First-principles data

vdW-DF run on Ti3GaC (Pm-3m), -3% biaxial strain in the (001) plane finished: volume = 14.3 A^3/atom
r2SCAN run on MgAu5Sn (P4/mmm) finished: volume = 19.4 A^3/atom
r2SCAN run on In3Ga3AsP5 (Pm) finished: volume = 24.5 A^3/atom
rVV10 run on GaSF (P3m1) finished: volume = 19.7 A^3/atom
r²SCAN+D3(BJ) run on ordered W0.75Mo0.25S2 (Imm2) finished: volume = 17.9 A^3/atom
r²SCAN+D3(BJ) run on TlGaCl6 (C2) finished: volume = 25.5 A^3/atom
PBEsol run on Pd3InSn3Bi (Pmm2), at 4.5 GPa finished: volume = 20.6 A^3/atom
SevenNet-l3i5 (machine-learned potential) run on ordered Cs0.5Rb0.5O (C2/c) finished: volume = 24.9 A^3/atom